Q: What does BEEF-vdW on rev-vdW-DF2 geometries give for an ordered monolayer of the amine C18H39N (R-NH2 → RNH2*, R = octadecyl) on bare WC(0001), ending in W (2-molecule cell, 3.9 molecules/nm²) (remark: this kind of calculation missed its lab check; such changes were mostly too negative)?
A: The change in work function on coating is -2.50 eV.

Q: What does optB88-vdW on rev-vdW-DF2 geometries give for an ordered monolayer of the thiol C11H22S (R-SH → RS* + ½ H2, R = undec-10-enyl) on pristine Au(111) (2-molecule cell, 5.49 molecules/nm²) (remark: this kind of calculation missed its lab check; without the metal adatoms that real thiolates bind; such changes were mostly too negative; noisy by about 0.05 eV; without the herringbone reconstruction)?
A: The change in work function on coating is -1.10 eV.

Task: estimate the rev-vdW-DF2 result for an ordered monolayer of the carboxylic acid C12H25NO2 (R-COOH → RCOO* + ½ H2, R = 11-aminoundecyl) on clean NiAl(110) surface (2-molecule cell, 3.46 molecules/nm²) (remark: this kind of calculation missed its lab check; such changes were mostly too negative).
Answer: change in work function on coating -2.29 eV

Q: What does r²SCAN+rVV10 on rev-vdW-DF2 geometries give for an ordered monolayer of the phosphonic acid C11H25O3P (R-PO(OH)2 → RPO3H* + H*, R = undecyl, H* on a surface anion) on adsorbate-free rutile-type SnO₂(110) (1-molecule cell, 2.33 molecules/nm²) (remark: this kind of calculation missed its lab check; sensitive to the slab's thickness; such changes were mostly too negative; protons moved, so the layer isn't quite the equation's product)?
A: The change in work function on coating (the step in the vacuum level, with no band bending) is -1.24 eV.